Computed values

optB88-vdW//rev-vdW-DF2 predicts that the reaction RuH2(PF3)4(g) + 2 O2(g) → Ru(s) + 4 POF3(g) + H2(g) (remark: this method missed its lab check, putting depositions too far uphill) has a ZPE-uncorrected reaction energy (electronic energies only) of -8.95 eV, a reaction Gibbs energy at 200 °C with all gaseous species at partial pressures of 1 bar of -10.06 eV, a reaction Gibbs energy at 300 °C with all gaseous species at partial pressures of 1 bar of -10.28 eV and a reaction Gibbs energy at 400 °C with all gaseous species at partial pressures of 1 bar of -10.49 eV. r2SCAN+rVV10//rev-vdW-DF2 predicts that the reaction MoO2Br2(g) + 2/9 (CH3)3CNH2(g) → Mo(s) + 8/9 CO2(g) + 1/9 N2(g) + 2 HBr(g) + 2/9 H2O(g) (remark: this method missed its lab check, putting depositions too far uphill) has a ZPE-uncorrected reaction energy (electronic energies only) of 2.10 eV, a reaction Gibbs energy at 200 °C with all gaseous species at partial pressures of 1 bar of 0.67 eV, a reaction Gibbs energy at 300 °C with all gaseous species at partial pressures of 1 bar of 0.42 eV and a reaction Gibbs energy at 400 °C with all gaseous species at partial pressures of 1 bar of 0.17 eV. RPBE//rev-vdW-DF2 predicts that the reaction Rh(Me-amd)(CO)2(g) + 3 O2(g) → Rh(s) + 4 CO2(g) + 2 HCN(g) + 7/2 H2(g) (Me-amd: N,N'-dimethylacetamidinate) (remark: this method missed its lab check, putting depositions too far uphill) has a ZPE-uncorrected reaction energy (electronic energies only) of -9.50 eV, a reaction Gibbs energy at 200 °C with all gaseous species at partial pressures of 1 bar of -13.44 eV, a reaction Gibbs energy at 300 °C with all gaseous species at partial pressures of 1 bar of -14.10 eV and a reaction Gibbs energy at 400 °C with all gaseous species at partial pressures of 1 bar of -14.77 eV. RPBE//rev-vdW-DF2 gives the reaction IrH(PF3)4(g) + 1/2 N2H4(g) → Ir(s) + 4 PF3(g) + NH3(g) (remark: this method missed its lab check, putting depositions too far uphill) a ZPE-uncorrected reaction energy (electronic energies only) of 0.72 eV, a reaction Gibbs energy at 200 °C with all gaseous species at partial pressures of 1 bar of -2.15 eV, a reaction Gibbs energy at 300 °C with all gaseous species at partial pressures of 1 bar of -2.70 eV and a reaction Gibbs energy at 400 °C with all gaseous species at partial pressures of 1 bar of -3.24 eV. RPBE//rev-vdW-DF2 predicts that the reaction Co(acac)3(g) + 3/2 SiH3Cl(g) → CoSi(s) + 9/4 CH3CHCHC(CH3)O(g) + 1/2 SiHCl3(g) + 15/4 CO(g) + 7/2 H2(g) (acac: acetylacetonate) (remark: this method missed its lab check, putting depositions too far uphill) has a ZPE-uncorrected reaction energy (electronic energies only) of 3.31 eV, a reaction Gibbs energy at 200 °C with all gaseous species at partial pressures of 1 bar of -2.94 eV, a reaction Gibbs energy at 300 °C with all gaseous species at partial pressures of 1 bar of -4.08 eV and a reaction Gibbs energy at 400 °C with all gaseous species at partial pressures of 1 bar of -5.22 eV.